First-principles data

Na2MoO2S2 in C2/c; LDA (remark: doubtful: it includes the strain energy of another functional's geometry); formation energy -1.6 eV/atom
BiCuO2 in P63/mmc; TM; formation energy -0.8 eV/atom
Li2SnSSe2 in Imm2, #44; PET-OMat-S (machine-learned potential); formation energy -0.8 eV/atom
Ta2GaC in R3m, #160; HSE; formation energy -0.7 eV/atom
Ca2MgAsSb in Cmc21, #36; r²SCAN+rVV10 (remark: doubtful: it includes the strain energy of another functional's geometry); formation energy -1.2 eV/atom
Ba6NaCd2In3 in Immm; GGA-PBEsol; formation energy -0.3 eV/atom
HfZrAg2Cu2Al2 in P-4m2, #115; HSE (remark: doubtful: it includes the strain energy of another functional's geometry); formation energy -0.2 eV/atom
SrCa3O4 in Pm-3m, #221; r²SCAN; formation energy -3.1 eV/atom
PbLaAgSeTe2 in Cmcm, #63; vdW-DF-cx (remark: doubtful: it includes the strain energy of another functional's geometry); formation energy -0.8 eV/atom
Pb5S4Se in C2/m, #12; r²SCAN+rVV10 (remark: doubtful: it includes the strain energy of another functional's geometry); formation energy -0.7 eV/atom
AuInSb2 in P4mm, #99; GGA-PBEsol; formation energy 0.1 eV/atom
YRu2Ge2 in I4/mmm, #139; HSE; formation energy -0.8 eV/atom
In4AsP3 in Pm-3m, #221; r²SCAN+D4; formation energy -0.1 eV/atom
MgHg2Se3 in P63mc, #186; HSE (remark: doubtful: it includes the strain energy of another functional's geometry); formation energy -0.7 eV/atom
SnWS2Se2 in P-6m2; HSE (remark: doubtful: it includes the strain energy of another functional's geometry); formation energy -0.3 eV/atom
Ba3GaO in Pm-3m, #221; HSE; formation energy -1.2 eV/atom